The reaction Ru(tmm)(CO)3 → C7H5O3Ru* + H* (by C-H scission; Ru(tmm)(CO)3 = tricarbonyl(trimethylenemethane)ruthenium) at a full inhibitor layer of 3-hexyne (bound by hexyne → C6H9* + ½ H2; 3.2 per nm²), less one molecule per cell, on clean Ru(0001) (supercell area of 1.57 nm²) was studied in r2SCAN+rVV10 (remark: not checked against measurements), where its E_TS − E(separated reactants) equals 0.65 eV, its activation energy from the adsorbed state equals 1.20 eV, its ΔE‡ shift of the TS level by the inhibitor (inhibited − uninhibited, best site on each) equals 4.28 eV and its ΔE_r for forming the adsorbed products from the non-interacting reactants equals 0.05 eV.
The reaction [C5H7O2]* + Ru(EtCp)2 → EtCp* + [C5H7O2]Ru(EtCp)* (Ru(EtCp)2 = bis(ethylcyclopentadienyl)ruthenium) at a full inhibitor layer of acetylacetone (enol) (bound by Hacac → C5H7O2* + ½ H2; 2.7 per nm²) on bare W(110) (1.48 nm² cell) was studied in optB88-vdW//r2SCAN+rVV10 (remark: not checked against measurements; from a constrained structure, not a true saddle), where its E_TS − E(separated reactants) equals 4.44 eV and its activation energy from the adsorbed state equals 5.40 eV.
Within optB88-vdW//r2SCAN+rVV10, the reaction F* + aniline → NHPh* + HF on amorphous HfO₂ slab terminated by 6.7 F per nm² (supercell area of 1.19 nm²) (remark: r2SCAN+rVV10 missed its lab check on barriers; one patch of a glass that a learned potential made; the slab has a lower form) is found to have an E_TS − E(separated reactants) of 0.69 eV.
Within r2SCAN+rVV10, the reaction [C2H3O2]* + MoCl5 → Cl* + [C2H3O2]MoCl4* at a full inhibitor layer of acetic acid (bound by AcOH + OH* → C2H3O2* + H2O; 4.5 per nm²), less one molecule per cell, on hydroxylated m-ZrO₂(1̄11) with 4.5 bridging OH/nm² (supercell area of 1.33 nm²) (remark: not checked against measurements; from a constrained structure, not a true saddle; the true top may be higher) is found to have an E_TS − E(separated reactants) of -1.00 eV.
Within rev-vdW-DF2//r2SCAN+rVV10, the reaction O-[C5H15N2Si]* + MoO2Cl2 → O-MoOCl2(O[C5H15N2Si])* at a full inhibitor layer of tris(dimethylamino)(methyl)silane (bound by SiMe(NMe2)3 + H* → SiC5H15N2* + C2H7N; 1.8 per nm²) on a-Al₂O₃ with a surface OH coverage of 7.2 per nm² (supercell area of 1.11 nm²) (remark: not checked against measurements; one patch of a glass that a learned potential made; other bonds change too; the slab has a lower form) is found to have an E_TS − E(separated reactants) of 0.17 eV, an activation energy from the adsorbed state of 1.21 eV and a ΔE_r for forming the adsorbed products from the non-interacting reactants of -0.55 eV.
Within rev-vdW-DF2//r2SCAN+rVV10, the reaction O-[C6H11]* + HfCl4 → O-HfCl3* + [C6H11]Cl at a full inhibitor layer of 3-hexyne (bound by hexyne + H* → C6H11*; 2.7 per nm²) on a-TiO₂ with a surface OH coverage of 4.1 per nm² (supercell area of 1.46 nm²) (remark: not checked against measurements; an unconfirmed saddle; one patch of a glass that a learned potential made) is found to have an E_TS − E(separated reactants) of 0.39 eV and an activation energy from the adsorbed state of 1.97 eV.
The reaction O-H* + Ru(tmm)(CO)3 → O-Ru(CO)3(tmm·H)* (Ru(tmm)(CO)3 = tricarbonyl(trimethylenemethane)ruthenium) at a full inhibitor layer of bis(dimethylamino)dimethylsilane (bound by SiMe2(NMe2)2 + H* → SiC4H12N* + C2H7N; 3.1 per nm²), less one molecule per cell, on amorphous Ta2O5 with 4.7 OH per nm² (1.27 nm² cell) was studied in rev-vdW-DF2//r2SCAN+rVV10 (remark: not checked against measurements; from a constrained structure, not a true saddle; one patch of a glass that a learned potential made; the slab has a lower form), where its E_TS − E(separated reactants) equals 0.71 eV, its activation energy from the adsorbed state equals 1.12 eV and its ΔE‡ shift of the TS level by the inhibitor (inhibited − uninhibited, best site on each) equals 0.38 eV.
The reaction [C4H9O3P]H* + MoCl5 → [C4H9O3P]MoCl4* + HCl at a full inhibitor layer of butylphosphonic acid (bound by BuPO3H2 + OH* → PC4H10O3* + H2O; 3.4 per nm²) on a-SiO₂ with a surface OH coverage of 4.1 per nm² (supercell area of 1.45 nm²) was studied in r2SCAN+rVV10 (remark: not checked against measurements; an unconfirmed saddle; one patch of a glass that a learned potential made; the slab has a lower form), where its E_TS − E(separated reactants) equals 0.02 eV and its activation energy from the adsorbed state equals 0.82 eV.
Within optB88-vdW//r2SCAN+rVV10, the reaction [C5H7O2]* + Ru(C6H6)(chd) → [C5H7O2]Ru(C6H6)* + chd (Ru(C6H6)(chd) = (benzene)(1,3-cyclohexadiene)ruthenium) at a full inhibitor layer of acetylacetone (enol) (bound by Hacac → C5H7O2* + ½ H2; 3.4 per nm²), less one molecule per cell, on clean TiN(100) (supercell area of 1.78 nm²) (remark: not checked against measurements; a higher saddle may lie on the way; from a constrained structure, not a true saddle) is found to have an E_TS − E(separated reactants) of 2.25 eV.
The reaction Si-O + H2O → Si-OH + H-O of one molecule with one Si-O bond in borosilicate glass with four B to 15 Si (modelled as Si30B8O72) (at one 1.63 Å bond picked as typical, with the attacked Si bonded to 4 O, and the leaving O to 2 Si at an angle of 124° to the bond) was studied in r2SCAN+rVV10 (remark: barely checked against measurements; the glass is a bond-switching model; probably about 0.2 eV too low, to judge by coupled cluster on molecules; a higher saddle may lie on the way), where its E_TS (vs. free gas + empty glass) equals 1.24 eV and its E_a (from the molecule's lowest state next to the bond) equals 1.85 eV.
The reaction [CH3O3S]* + Mo(CO)6 → [CH3O3S]Mo(CO)5* + CO at a full inhibitor layer of methanesulfonic acid (bound by MeSO3H + NH2* → CH3SO3* + NH3; 3.4 per nm²), less one molecule per cell, on a-Si₃N₄ with 4.3 NH₂/nm² and 4.3 NH/nm² (supercell area of 1.16 nm²) was studied in HSE06-D3(BJ)//r2SCAN+rVV10 (remark: not checked against measurements; its edge-sharing tetrahedra may be unusually reactive; one patch of a glass that a learned potential made; the slab has a lower form), where its E_TS − E(separated reactants) equals 0.89 eV, its activation energy from the adsorbed state equals 1.67 eV, its ΔE_r for forming the adsorbed products from the non-interacting reactants equals 0.60 eV and its ΔE, separated reactants → separated products equals 0.61 eV.
The reaction Si-Si + H2 → Si-H + H-Si of one molecule with one Si-Si bond in hydrogenated a-Si containing 10 atomic percent hydrogen (represented by H₁₂Si₁₀₈) (for a typical Si–Si bond of 2.33 Å, with 4 Si neighbors on the attacked atom and 4 on the leaving atom, whose other bonds make angles of 89°, 111° and 134° with this bond) was studied in rev-vdW-DF2 on r2SCAN+rVV10 geometries (remark: barely checked against measurements; a learned potential made the glass; other bonds change too; some cells of the glass have a lower form; probably about 0.2 eV too low, to judge by coupled cluster on molecules), where its E_TS (vs. free gas + empty glass) equals 1.68 eV.
Within optB88-vdW//r2SCAN+rVV10, the reaction Mo(CO)6 → Mo(CO)5* + CO* at a full inhibitor layer of methanethiol (bound by MeSH → CH3S* + ½ H2; 7.8 per nm²), less one molecule per cell, on clean Mo(110) (supercell area of 1.54 nm²) (remark: not checked against measurements; from a constrained structure, not a true saddle; other bonds change too; the inhibitors move aside, over an unknown barrier) is found to have an E_TS − E(separated reactants) of 1.53 eV, an activation energy from the adsorbed state of 2.14 eV and a ΔE‡ shift of the TS level by the inhibitor (inhibited − uninhibited, best site on each) of 5.85 eV.
Within optB88-vdW//r2SCAN+rVV10, the reaction [C6H5N]H* + RuO4 → [C6H5N]ORuO2(OH)* at a full inhibitor layer of aniline (bound by aniline → C6H6N* + ½ H2; 5.4 per nm²), less one molecule per cell, on clean Cu(111) (supercell area of 1.48 nm²) (remark: not checked against measurements) is found to have an E_TS − E(separated reactants) of 0.21 eV and a ΔE_r for forming the adsorbed products from the non-interacting reactants of -1.54 eV.
The reaction O-H* + Ru(tmm)(CO)3 → O-Ru(CO)3(tmm·H)* (Ru(tmm)(CO)3 = tricarbonyl(trimethylenemethane)ruthenium) at a full inhibitor layer of butylphosphonic acid (bound by BuPO3H2 + OH* → PC4H10O3* + H2O; 1.4 per nm²) on a-WO₃ surface (4.1 OH nm⁻²) representing the native oxide of tungsten (supercell area of 1.46 nm²) was studied in r2SCAN+rVV10 (remark: not checked against measurements; one patch of a glass that a learned potential made), where its E_TS − E(separated reactants) equals 0.01 eV, its activation energy from the adsorbed state equals 0.75 eV, its ΔE‡ shift of the TS level by the inhibitor (inhibited − uninhibited, best site on each) equals -0.21 eV and its ΔE_r for forming the adsorbed products from the non-interacting reactants equals -1.00 eV.
Within optB88-vdW//r2SCAN+rVV10, the reaction [C4H9S]* + Ru(tmm)(CO)3 → [C4H9S]Ru(tmm)(CO)2* + CO (Ru(tmm)(CO)3 = tricarbonyl(trimethylenemethane)ruthenium) at a full inhibitor layer of butanethiol (bound by BuSH + OH* → C4H9S* + H2O; 3.8 per nm²), less one molecule per cell, on disordered RuO2 layer on Ru(0001), with 3.8 OH per nm² (a model of ruthenium's native oxide) (1.57 nm² cell) (remark: not checked against measurements; an unconfirmed saddle; its electronic state is in doubt; one patch of a glass that a learned potential made; the reference layer relaxed to a lower form) is found to have an E_TS − E(separated reactants) of 1.19 eV and an activation energy from the adsorbed state of 1.92 eV.
Within r2SCAN on r2SCAN+rVV10 geometries, the reaction Si-O + H2O → Si-OH + H-O of one molecule with one Si-O bond in low-k organosilicate glass (SiCOH) with a 2:3 CH3:Si ratio (Si₂₇C₁₈O₄₅H₅₄ supercell) (local geometry of one 1.64 Å bond selected for low product-state energy: target Si linked to 3 O and 1 C, outgoing O to 2 Si with a bridging angle of 140°) (remark: barely checked against measurements; the glass is a bond-switching model; probably about 0.2 eV too low, to judge by coupled cluster on molecules) is found to have an E_TS (vs. free gas + empty glass) of 1.45 eV and an E_a (from the molecule's lowest state next to the bond) of 1.69 eV.